## cubic perovskite BaSiO₃ (Pm3̄m), (110) surface
DFT-r2SCAN results
surface energy: 0.31 J/m2

## B₄CN₂ (I4₁/amd)
DFT-PBEsol results
density: 3.12 g/cm³
energy above competing phases: 240 meV/atom
states at Fermi level: 0.12 per eV per atom

## Co4Ge3Sb6Te3 (R-3)
DFT-r2SCAN results
density: 7.38 g/cm³
energy above competing phases: 9 meV/atom
cohesive energy: 3.42 eV/atom

## Mn₃FeNi₆ (P4/mmm)
DFT-r2SCAN results
volume: 11.8 Å³/atom